DFT results

## an O vacancy with added H near the interface of amorphous Al2O3 on amorphous InGaZn4O7, 0.1 Å into the amorphous Al2O3 from interface 1
TASK results
remark: one site in one model; one charge is only metastable; the glass itself may hold the carrier; the passivant doesn't stay bonded at the defect; includes a wider rearrangement of the stack; its depth differs with its charge; the same calculation in HSE06 missed its lab check
transition level above valence band of amorphous InGaZn4O7 (+2/+1): -0.95 eV

## vacant O site with NH introduced, near the interface of amorphous HfO2 on amorphous InGaZn4O7, 0.6 Å into the amorphous InGaZn4O7 from interface 1
DFT-HSE06 results
remark: one site in one model; a metastable level; the passivant doesn't stay bonded at the defect; this method missed its lab check
transition level above valence band of amorphous InGaZn4O7 (+2/+1): 1.39 eV